Simulation summary

| Compound | Symmetry | Case | Method | Remark | Result |
|---|---|---|---|---|---|
| bilayer of boron phosphide on MoSSe (Se-Mo-S from the bottom) in AbA Cb stacking | - | stacking sequence read from the bottom up, capital letters denote anions, lattice-matched by strain | LDA | not checked against measurements | valence band maximum relative to the vacuum above -5.408 eV; conduction band minimum relative to the vacuum above -4.549 eV |
| AbC AcB-stacked PtSSe on PtSe₂, with PtSSe ordered Se-Pt-S from the bottom | - | stacking sequence read from the bottom up, capital letters denote anions, lattice-matched by strain | rev-vdW-DF2 | not checked against measurements; sensitive to the choice of valence shells | interlayer spacing between the facing atomic planes 2.876 Å |
| gas-phase dissociative ionization e⁻ + SiMe2(NMe2)2 → SiMe2(NMe2) + NMe2⁺ (rearranged) + 2 e⁻ | - | - | ωB97M-V//ωB97X-D3(BJ) | not checked against measurements | thermochemical threshold energy at 0 K 9.93 eV |
| alpha-quartz SiO₂ | - | S_O-Hᵢ associate, charge 0, spin 1/2, about C1 symmetry, nucleus: O with 2 Si at 1.61 Å, 2.55 Å from the atom with the most spin | PBEsol on HSE06 geometries | this charge is never the stable one | isotropic ¹⁷O hyperfine coupling a -19.0 MHz; axial ¹⁷O hyperfine coupling b (A∥ = a + 2b) -2.51 MHz; quadrupole coupling eQVzz/h of ¹⁷O -5.18 MHz; net spin on the atom (in its Voronoi cell) 0.018 electrons |
| freestanding (100)-oriented tetragonal HfO₂ (P42/nmc) thin film with a thickness of 8 cation layers | - | Miller indices refer to a 3.6 × 3.6 × 5.2 Å cell, 1 O per 37 Å² cell on each surface replaced by 2 F each | r²SCAN+rVV10 | the same calculation in HSE06 missed its lab check; it may have no barrier to the lower form; only metastable; the k-mesh can miss a band edge | ionisation energy (from the bulk band edge, mean of both faces) 8.38 eV |
| monoclinic Ga₂O₃ | - | Be_Ga center, charge +1, spin 1, on the Ga site with 4 O at a mean 1.84 Å, about C1 symmetry, nucleus: O with 3 Ga at 1.87 to 1.99 Å, 4.65 Å from the atom with the most spin | HSE06 | a lower, rearranged state exists | net p spin on the atom (in its PAW sphere) 0.186 electrons |
| ZnSe (space group F-43m) doped with 6.9×10²⁰ cm⁻³ P occupying 3.12% of the Se sublattice | - | neutral dopants in a periodic supercell, undoped r2SCAN lattice parameters, without SOC | LAK on r²SCAN geometries | the same calculation in HSE06 missed its lab check | rise of the absorption edge (undoped host with as many holes in rigid bands) 0.270 eV; optical effective mass (undoped host with as many holes in rigid bands) 0.718 m_e; unscreened plasma energy (undoped host with as many holes in rigid bands) 1.15 eV |
| chd adsorbed on Mo(110) precovered with 2.3 (EtCp) per nm² | - | 1.75 nm² cell, chd: 1,3-cyclohexadiene | rev-vdW-DF2 | this method missed its lab check on clean surfaces | adsorption energy (negative if bound) -1.14 eV |
| near-surface outward diffusion of atomic S in the Si-terminated CoSi₂(111) slab | - | 2.0 S atoms/nm², from the most stable subsurface site within 2.58 Å of the surface to the most stable surface site | BEEF-vdW on rescaled rev-vdW-DF2 geometries | not checked against measurements; the thin clean slab is slightly more stable with its upper planes slid; metastable, as a structure with a displaced host atom lies over 1 eV lower; a lower route may have been missed; the saddle leads to a state with a displaced host atom; not the effective barrier, as the route passes a lower minimum that would trap the atom | energy of the saddle point relative to the starting site (without zero-point energy) 0.09 eV |
| amorphous gallium zinc oxide with an atomic Ga:Zn ratio of 1:5 | - | O atom (bonded to 4 Zn; 3.42 Å from the defect) at interstitial H (charge -1; as H on metal; nearest metals Zn at 1.7 Å, Zn at 1.8 Å, Zn at 2.8 Å, Zn at 3.3 Å and Zn at 3.4 Å) | HSE06 on r²SCAN geometries | such values missed their lab check; a learned potential made the glass; usually not the lowest form at this charge | quadrupole coupling C_Q of ¹⁷O -2.86 MHz |
| the reaction N2H4* → NH2NH* + H* on Ir(211) precovered with 1.8 CH2CHCH2 per nm² | - | 1.09 nm² cell | harmonic transition-state theory on optB88-vdW//rev-vdW-DF2 | the same calculation in rev-vdW-DF2 missed its lab check on clean surfaces' barriers; any barrier to entering the layer is left out | log10 of the reaction probability per collision from the gas (300 °C, if the layer doesn't block it) 0.0 |
| regular aluminum–oxygen bond near the interface of amorphous Al₂O₃ on SnO(001) | - | 0.4 Å into the amorphous Al2O3 from interface 1, total charge 0, reaction: Al-O + H2 → Al-H + H-O | r²SCAN+rVV10 | one path at one site in one model; an end point may not be fully relaxed; may include a change elsewhere in the stack; not checked against measurements | energy of the initial state relative to the neutral site alone and H2 in the gas 0.90 eV; energy of the transition state relative to the neutral site alone and H2 in the gas 1.21 eV |
| cleavage of SiH₃Cl* into SiH₃* and Cl* on NiSi(111) with Ni/Si termination and 1.9 preadsorbed Cp per nm² | - | slab area 1.54 × 10⁻¹⁴ cm² per cell | rev-vdW-DF2 | this method missed its lab check on clean surfaces' barriers; the clean surface was searched harder than the layer; it binds differently on the clean surface; the clean surface's cell may differ in width | energy of the transition state less that on the clean surface, both relative to the gas -0.49 eV |
| MgAl₂O₄ spinel | Fd3̄m, cubic | Ru_Al center | HSE06 | - | zero phonon line (electron capture at charge +1) 4.40 eV; relaxation energy (electron capture at charge +1) 1.01 eV; mean phonon energy (electron capture at charge +1) 88 meV; lower bound on the Huang Rhys factor (electron capture at charge +1) 11.5; classical barrier to nonradiative capture (electron capture at charge +1) 2.83 eV; emission peak if radiative (electron capture at charge +1) 3.39 eV |
| anatase TiO2 | I41/amd | F on O's site next to Mg on Ti's site, charge 0, spin 1/2, about C2v symmetry, nucleus: Ti with 6 O at 1.84 to 2.07 Å, 2.07 Å from the atom with the most spin, mean of 2 alike | HSE06 | this charge is never the stable one | isotropic ⁴⁷Ti hyperfine coupling a 3.34 MHz; axial ⁴⁷Ti hyperfine coupling b (A∥ = a + 2b) -0.18 MHz; quadrupole coupling eQVzz/h of ⁴⁷Ti 16.9 MHz; field-gradient asymmetry η 0.52; net spin on the atom (in its Voronoi cell) -0.022 electrons; net s spin on the atom (in its PAW sphere) -0.001 electrons |
| amorphous indium zinc oxide with an atomic In:Zn ratio of 1:1 | - | O atom (neighbours Zn at 2.06 Å (which has 4 O), Zn at 2.17 Å (5 O), In at 2.22 Å (6 O), In at 2.29 Å (6 O), In at 2.29 Å (6 O)), quenched sample no. 6, free of defects | r2SCAN | not checked against measurements; a learned potential made the glass | initial-state O 1s binding-energy shift (relative to its element's mean in the defect-free film) -0.15 eV |